DFT results

## intermetallic Mg<sub>2</sub>Hf<sub>2</sub>Zn<sub>3</sub>Cd [No. 69]
BLYP results
computed band-gap energy: 0.0 eV

## Y<sub>5</sub>ScP<sub>2</sub>As<sub>3</sub>Sb [No. 8]
HSE06 hybrid DFT results
computed band-gap energy: 0.0 eV

## ZrWO4 [I41/amd], (110) surface, 3.5 Å film
r2SCAN+rVV10 results
computed band-gap energy: 0.0 eV

## MoReS<sub>3</sub>Te [No. 6], 2D form, layer count 2
r2SCAN+D3(BJ) results
computed band-gap energy: 0.0 eV

## ordered AgTe<sub>0.5</sub>S<sub>1.5</sub>(010) surface [No. 9], film thickness 5.7 Å
HSE06 hybrid DFT results
computed band-gap energy: 2.6 eV

## Cd<sub>2</sub>Hg<sub>3</sub>S<sub>2</sub>Se<sub>3</sub> [No. 8]
CAM-B3LYP results
computed band-gap energy: 3.2 eV

## copper oxide Cu<sub>2</sub>O [No. 63], (100) facet, film thickness 3.7 Å
r2SCAN+D4 results
computed band-gap energy: 1.2 eV
experiment: bulk Cu2O (phase not stated): band gap = 2.16 eV (77 K, series limit of exciton peaks n = 2 to 5, optical absorption)

## Nb2W2Mo [Fmm2], (110) surface, 9.1 Å film
DFT (PBEsol) results
computed band-gap energy: 0.0 eV